Calculations on the α-hydrogen elimination Ru(C2H5)Cp(CO)2* → Ru(CH3CH)Cp(CO)2* + H* over Ru(0001) precovered with 7.5 CO per nm² (1.59 nm² surface supercell) with harmonic transition-state theory on RPBE//rev-vdW-DF2 (remark: may be too fast, as any rise to the separated fragments isn't counted; the reactant is unbound in this method, so this means little) yield a log10 of the forward rate constant in s⁻¹ (200 °C) of 8.4, a log10 of the forward rate constant in s⁻¹ (300 °C) of 9.2 and a log10 of the forward rate constant in s⁻¹ (400 °C) of 9.7.

Calculations on the reaction AlH3(N(CH3)3)* → AlH3* + N(CH3)3* on Al-terminated RuAl(100) precovered with 2.5 (EtCp) per nm² (1.61 nm² surface supercell) with harmonic transition-state theory on r2SCAN+rVV10//rev-vdW-DF2 (remark: the same calculation in rev-vdW-DF2 missed its lab check on clean surfaces' barriers; the layer rearranges into a higher form than its reference, and a lower one may exist; the barrier may be too high, as the path starts above the reactants' lowest state; the search may have missed a lower arrangement of the layer; only an estimate, as no saddle converged; may be too fast, as any rise to the separated fragments isn't counted) yield a log10 of the forward rate constant in s⁻¹ (200 °C) of 7.0, a log10 of the forward rate constant in s⁻¹ (300 °C) of 8.2 and a log10 of the forward rate constant in s⁻¹ (400 °C) of 9.0.

With harmonic transition-state theory on optB88-vdW//rev-vdW-DF2, we obtain for the reaction Mo(CH2CHCH2)Cp(CO)2* → Mo(cyclo[CCHCHCHCH])(CH2CHCH2)(CO)2* + H* on Mo(321) precovered with 1.8 (Cp) per nm² (1.67 nm² surface supercell) (remark: the same calculation in rev-vdW-DF2 missed its lab check on clean surfaces' barriers; an adsorbate's ring lies on the surface, and has nearly left its metal; it may split as it lands; may be too fast, as any rise to the separated fragments isn't counted) a log10 of the forward rate constant in s⁻¹ (200 °C) of 3.4, a log10 of the forward rate constant in s⁻¹ (300 °C) of 5.1 and a log10 of the forward rate constant in s⁻¹ (400 °C) of 6.3.

With harmonic transition-state theory on rev-vdW-DF2, we obtain for the reaction Ni(EtCp)2* → Ni(EtCp)* + (EtCp)* on Al/Ni-terminated NiAl(110) precovered with 21.9 Ni per nm² (1.64 nm² surface supercell) (remark: this method missed its lab check on clean surfaces' barriers; the program warned about an electronic state; the path may rise further; only an estimate, as no saddle converged; may be too fast, as any rise to the separated fragments isn't counted) a log10 of the forward rate constant in s⁻¹ (200 °C) of 2.2, a log10 of the forward rate constant in s⁻¹ (300 °C) of 4.0, a log10 of the forward rate constant in s⁻¹ (400 °C) of 5.2 and a log10 of the reaction probability per collision from the gas (300 °C) of 0.0.

Calculations on the reaction Ir(EtCp)(chd)* + H* → Ir(chd)* + EtCpH* on Ir(100) (EtCpH: 1-ethylcyclopentadiene, chd: 1,3-cyclohexadiene) with harmonic transition-state theory on rev-vdW-DF2 (remark: this method missed its lab check on barriers; an adsorbed state has a lower form, perhaps behind a barrier; only an estimate, as no saddle converged) yield a log10 of the forward rate constant in s⁻¹ (200 °C, per site at unit coverages) of 11.3, a log10 of the forward rate constant in s⁻¹ (300 °C, per site at unit coverages) of 11.4 and a log10 of the forward rate constant in s⁻¹ (400 °C, per site at unit coverages) of 11.4.

With harmonic transition-state theory on rev-vdW-DF2, we obtain for the reaction AlH2(Me-amd)* → AlH2* + Me-amd* on Al-terminated Ni2Al3(10-11) (Me-amd: N,N'-dimethylacetamidinate) (remark: this method missed its lab check on barriers; the barrier may be far too high, as the path may not begin at the reactant's lowest pose; no saddle, as the path falls straight to the products) a log10 of the forward rate constant in s⁻¹ (200 °C) of 7.5, a log10 of the forward rate constant in s⁻¹ (300 °C) of 8.6, a log10 of the forward rate constant in s⁻¹ (400 °C) of 9.4, a log10 of the backward rate constant in s⁻¹ (300 °C, per site at unit coverages) of 7.9 and a log10 of the reaction probability per collision from the gas (300 °C) of 0.0.

With harmonic transition-state theory on rev-vdW-DF2, we obtain for Me-amd elimination, SiCl3N(C(CH3)(NCH3))(CH3)* → Me-amd* + SiCl3*, on Ni/Si-terminated NiSi(010) (b < a < c axis convention) (Me-amd: N,N'-dimethylacetamidinate) (remark: this method missed its lab check on barriers; a lower, chelated state may have been missed; the saddle is mainly another motion than the bond's breaking) a log10 of the forward rate constant in s⁻¹ (200 °C) of 1.1, a log10 of the forward rate constant in s⁻¹ (300 °C) of 3.2 and a log10 of the forward rate constant in s⁻¹ (400 °C) of 4.6.

With harmonic transition-state theory on optB88-vdW//rev-vdW-DF2, we obtain for the reaction Rh(CH2CHCH2)(CO)2* → Rh(CH2CHCH2)(CO)* + CO* on Rh(211) precovered with 11.2 H per nm² (1.07 nm² cell) (remark: the same calculation in rev-vdW-DF2 missed its lab check on clean surfaces' barriers; may be too fast, as any rise to the separated fragments isn't counted) a log10 of the forward rate constant in s⁻¹ (200 °C) of 10.6, a log10 of the forward rate constant in s⁻¹ (300 °C) of 11.0, a log10 of the forward rate constant in s⁻¹ (400 °C) of 11.3 and a log10 of the reaction probability per collision from the gas (300 °C, if the layer doesn't block it) of 0.0.

Calculations on the reaction Mo((CH3)3CN)2(N(CH3)2)* → Mo((CH3)3CN)2* + N(CH3)2* on Mo/Si-terminated tetragonal MoSi2(110) with harmonic transition-state theory on optB88-vdW//rev-vdW-DF2 (remark: the same calculation in rev-vdW-DF2 missed its lab check on barriers) yield a log10 of the forward rate constant in s⁻¹ (200 °C) of 9.3, a log10 of the forward rate constant in s⁻¹ (300 °C) of 10.0, a log10 of the forward rate constant in s⁻¹ (400 °C) of 10.5 and a log10 of the backward rate constant in s⁻¹ (300 °C, per site at unit coverages) of 7.0.

With harmonic transition-state theory on RPBE//rev-vdW-DF2, we obtain for the Al(CH3)3Cl* → Al(CH3)3* + Cl* step on a θ-CuAl2(101) slab with mixed Al/Cu termination (remark: only an estimate, as no saddle converged) a log10 of the forward rate constant in s⁻¹ (200 °C) of 12.5, a log10 of the forward rate constant in s⁻¹ (300 °C) of 12.7, a log10 of the forward rate constant in s⁻¹ (400 °C) of 12.8 and a log10 of the backward rate constant in s⁻¹ (300 °C, per site at unit coverages) of 11.9.

With harmonic transition-state theory on rev-vdW-DF2, we obtain for the dissociation of MoOCl* into MoO* and Cl* on the Si-terminated Mo3Si(110) surface precovered with 14.8 Si atoms/nm² (1.35 nm² surface supercell) (remark: this method missed its lab check on clean surfaces' barriers; an adsorbed state may be short-lived; the layer has a lower arrangement that the search missed; the surface itself rearranges) a log10 of the forward rate constant in s⁻¹ (200 °C) of 7.4, a log10 of the forward rate constant in s⁻¹ (300 °C) of 8.2 and a log10 of the forward rate constant in s⁻¹ (400 °C) of 8.8.

Calculations on the surface reaction NiCl2(ads) + Si(CH3)3(ads) → NiCl(ads) + SiCl(CH3)3(ads) on Ni(111) with harmonic transition-state theory on RPBE//rev-vdW-DF2 (remark: only an estimate, as no saddle converged) yield a log10 of the forward rate constant in s⁻¹ (200 °C, per site at unit coverages) of -6.1, a log10 of the forward rate constant in s⁻¹ (300 °C, per site at unit coverages) of -3.0, a log10 of the forward rate constant in s⁻¹ (400 °C, per site at unit coverages) of -0.8 and a log10 of the backward rate constant in s⁻¹ (300 °C, per site at unit coverages) of -0.5.

Calculations on the dissociation of adsorbed CH3CNCH2 into adsorbed CH3CNCH and H on the Co/Si-terminated CoSi2(110) surface with harmonic transition-state theory on RPBE//rev-vdW-DF2 yield a log10 of the forward rate constant in s⁻¹ (200 °C) of 3.0, a log10 of the forward rate constant in s⁻¹ (300 °C) of 4.8, a log10 of the forward rate constant in s⁻¹ (400 °C) of 6.0 and a log10 of the backward rate constant in s⁻¹ (300 °C, per site at unit coverages) of 7.6.

With harmonic transition-state theory on rev-vdW-DF2, we obtain for the reaction ZrI4* + H* → ZrI3* + HI* on Al-terminated D023-ZrAl3(110) (remark: this method missed its lab check on barriers; the saddle is only one stage's, and another may be higher; DFT didn't follow the whole path) a log10 of the forward rate constant in s⁻¹ (200 °C, per site at unit coverages) of -9.5, a log10 of the forward rate constant in s⁻¹ (300 °C, per site at unit coverages) of -5.5, a log10 of the forward rate constant in s⁻¹ (400 °C, per site at unit coverages) of -2.7 and a log10 of the backward rate constant in s⁻¹ (300 °C, per site at unit coverages) of 10.0.

Calculations on C2H4* → CH2CH* + H* on Al/Cu-terminated η2-CuAl(001) (axes b < c < a) with harmonic transition-state theory on r2SCAN+rVV10//rev-vdW-DF2 (remark: the same calculation in rev-vdW-DF2 missed its lab check on barriers) yield a log10 of the forward rate constant in s⁻¹ (200 °C) of -0.4, a log10 of the forward rate constant in s⁻¹ (300 °C) of 2.0, a log10 of the forward rate constant in s⁻¹ (400 °C) of 3.7, a log10 of the backward rate constant in s⁻¹ (300 °C, per site at unit coverages) of 9.8 and a log10 of the reaction probability per collision from the gas (300 °C) of -3.0.

With harmonic transition-state theory on rev-vdW-DF2, we obtain for the reaction Co(CH2CHCH2)(CO)3* → Co(CO)3* + CH2CHCH2* on Co/Si-terminated CoSi(100) precovered with 15.4 H per nm² (1.56 nm² surface supercell) (remark: this method missed its lab check on clean surfaces' barriers; an adsorbed state may be short-lived; DFT didn't follow the whole path; may be too fast, as any rise to the separated fragments isn't counted) a log10 of the forward rate constant in s⁻¹ (200 °C) of 5.8, a log10 of the forward rate constant in s⁻¹ (300 °C) of 7.1 and a log10 of the forward rate constant in s⁻¹ (400 °C) of 8.1.

With harmonic transition-state theory on r2SCAN+rVV10//rev-vdW-DF2, we obtain for the reaction HfCp2* → Hf(cyclo[CCHCHCHCH])(Cp)* + H* on Hf/N-terminated HfN(100) (remark: the same calculation in rev-vdW-DF2 missed its lab check on barriers) a log10 of the forward rate constant in s⁻¹ (200 °C) of 6.2, a log10 of the forward rate constant in s⁻¹ (300 °C) of 7.4, a log10 of the forward rate constant in s⁻¹ (400 °C) of 8.2 and a log10 of the backward rate constant in s⁻¹ (300 °C, per site at unit coverages) of -2.1.

With harmonic transition-state theory on RPBE//rev-vdW-DF2, we obtain for the reaction WOCl4* → WOCl3* + Cl* on Si-terminated tetragonal WSi2(112) precovered with 12.1 O per nm² (1.24 nm² cell) (remark: the surface itself rearranges; it may split as it lands; the barrier may be far too high, as the path may not begin at the reactant's lowest pose; the layer rearranges into a higher form than its reference, and a lower one may exist; may include a further rebuilding of the surface; a lower path, on which other bonds change too, may exist) a log10 of the forward rate constant in s⁻¹ (200 °C) of -13.7, a log10 of the forward rate constant in s⁻¹ (300 °C) of -9.3 and a log10 of the forward rate constant in s⁻¹ (400 °C) of -6.2.